Calculations on a surface Ga atom (bonded to 4 O, and to F of the adsorbate; 2.2 Å below the adsorbate-free surface's top heavy atom) beside intact adsorbed SiF4 on bare amorphous InGaZnO4 (coverage 0.86 per nm²) with r2SCAN+rVV10 (remark: one small patch, and a learned potential made the glass) yield a shortest bond length Ga-O of 1.81 Å, a longest bond length Ga-O of 1.95 Å and a bond length Ga-F (to the adsorbate) of 2.10 Å.